Nb4N3 (I4/mmm), Bi_Nb, the lowest of the inequivalent sites | r²SCAN | net Bader charge of bismuth 0.50 e | magnetic moment on the Bi atom 0 Bohr magnetons | relaxation volume 10.6 Å3 | minimum Bi-N distance 2.47 Å | minimum Bi-Nb distance 2.78 Å